DFT results

Compound  Symmetry  Case  lab value  Functional  Remark  Result
Ti₂Co₂Pd  P4/mbm  -  -  BEEF-vdW  doubtful: it includes the strain energy of another functional's geometry  E_form -0.37 eV/atom
YRh2GaSi  P4/nmm  neutral Si vacancy, 30-atom cell  -  HISS  -  density of electronic states g(E) within roughly 0.4 eV on either side of the Fermi level 0.390 states/eV per atom
TiMoFe  Imma  -  -  BLYP  -  density of electronic states g(E) within roughly 0.4 eV on either side of the Fermi level 1.202 states/eV per atom
Y2Rh3GaGe4  P-4m2  Pb substituting for Ga, 1 in 4  -  HSE  -  density of electronic states g(E) within roughly 0.4 eV on either side of the Fermi level 0.346 states/eV per atom
Sc₅Co₄Sn (110)  P4/mmm  8.7 Å slab  -  r²SCAN  doubtful  net spin moment 0.23 μ_B/atom
YScN₂  Pmm2  neutral V_Sc center (site 2 of 4), vs. pure elements, 32 atoms/cell  -  mBEEF  doubtful: it includes the strain energy of another functional's geometry  formation energy 9.27 eV
SrAu2ZnGa  I-4m2  In substituting for Ga, 1 in 5  -  r2SCAN+SOC  -  substitution energy 0.11 eV
In5GaNAs5  P1  Al substituting for In (site 5 of 5), 1 in 10  -  HSE  -  theoretical energy of the lowest unoccupied state relative to the highest occupied state 0.042 eV
CeH₂P₂O₆  -  Ta_Ce center in a sheet, substitution level 1/4  -  GAM  -  substitution energy 0.34 eV
Ti₃NbAl₆Pt₆  Pmm2  -  -  r²SCAN  -  theoretical band gap 0.00 eV
Hf₃TaRh₂ (110)  P4/mmm  6.9 Å slab  -  optB88-vdW  doubtful: it includes the strain energy of another functional's geometry  γ_surf 2.18 J m⁻²
WAs₂ (010)  Cmc2₁  11.7 Å slab  -  rev-vdW-DF2  -  WF 4.99 eV
Ca₄InSb  P4/mmm  neutral V_Ca center, 24-atom simulation cell  -  DFT-LDA  -  density of electronic states g(E) within roughly 0.4 eV on either side of the Fermi level 0.552 states/eV per atom
Pd₅Ni (10-10)  R32  6.7 Å slab  -  vdW-DF2  -  theoretical band gap 0.00 eV
Ag8In3  C2/m  (100) surface, 4.5 Å film  -  HSE  -  theoretical band gap 0.00 eV
Sc₁₀Ga₃Bi₃  P-62m  neutral Sc_Bi center, 32-atom simulation cell  -  GGA-PBEsol  -  density of electronic states g(E) within roughly 0.4 eV on either side of the Fermi level 0.960 states/eV per atom
Ti₂Nb₃Ru₅  -  (100)-cut slab, approximately 13 Å thick, {211} in cubic notation  -  GGA-PBEsol  -  cell parameter a 4.316 Å; unit cell dimension b 5.351 Å; mean nearest-neighbour (NN) spacing 2.578 Å; thickness excluding van der Waals radii 11.39 Å
MnFe₂PtNi₂  Pm  -  -  r²SCAN  -  E_form -0.21 eV/atom
GaAl₇P₃As₅  Pm  Cd_Al center (site 6 of 7), substitution level 1/14  -  PET-MAD-S 1.6 (machine-learned potential)  -  substitution energy 1.44 eV
IrGe₂  Fm-3m  Sb_Ge center, substitution level 1/16  -  GAM  -  substitution energy 0.15 eV
CaY₅Ag₃  Amm2  -  -  r²SCAN  -  E_form -0.17 eV/atom
TiW₂Mn  P4/nmm  -  -  MACE-MPA-0 (machine-learned potential)  -  elastic modulus C44 74.41 GPa; Poisson's ratio (Voigt–Reuss–Hill average) 0.343
HfTi3Pt6  Amm2  -  -  DFT-LDA  doubtful: it includes the strain energy of another functional's geometry  ΔE_mix vs. I4/mmm Hf₂Pt₃ and I4/mmm Ti₂Pt₃ 6.966 meV atom⁻¹
ScCu₄P₂  P4₂/mnm  neutral V_Sc center, vs. pure elements, 28 atoms/cell  -  r²SCAN  -  formation energy 3.17 eV
Ba₃Se₂Po (10-10)  P-3m1  12.3 Å slab  -  HSE  -  mean nearest-neighbour (NN) spacing 3.150 Å; slab thickness d between the centres of the outermost atoms 10.55 Å; shortest interatomic distance 3.032 Å
RuPt₅Pd₄ (101)  P4/mmm  10.8 Å slab  -  vdW-DF  -  WF 4.95 eV
CaRhP  P213  -  -  SevenNet-0 (machine-learned potential)  -  shear modulus (VRH average) 8.71 GPa; Hill Young's modulus E_H 25.32 GPa; elastic modulus C11 94.74 GPa; elastic modulus C12 87.50 GPa; elastic modulus C44 15.47 GPa; Poisson's ratio (Voigt–Reuss–Hill average) 0.453
2H-YCuO₂  -  -  YCuO2 (phase not stated): optical gap 3.5 eV  HSE  -  theoretical width of the largest electronic gap close to E_F 3.944 eV; theoretical energy of the lowest unoccupied state relative to the highest occupied state 3.944 eV
MgLaNi2P2  P-3m1  (11-20) surface, 4.0 Å film  -  N12  -  density of electronic states g(E) within roughly 0.2 eV on either side of the Fermi level 0.590 states/eV per atom
HfZr4Zn  P4/mmm  (110) surface, 6.6 Å film  -  r²SCAN  -  density of electronic states g(E) within roughly 0.2 eV on either side of the Fermi level 1.353 states/eV per atom
beta-SrGeP₂O₈  -  Si_P center, substitution level 1/8  -  HSE  -  theoretical width of the largest electronic gap close to E_F 4.421 eV; theoretical energy of the lowest unoccupied state relative to the highest occupied state 2.019 eV; net μ_spin per cell 1 Bohr magnetons; largest local spin magnetic moment μ_spin 0.705 Bohr magnetons
PbFe₂HfO₆  Amm2  neutral Oᵢ center, 30-atom simulation cell  -  r²SCAN  not the ground state  net μ_spin per cell 30 Bohr magnetons; largest local spin magnetic moment μ_spin 4.053 Bohr magnetons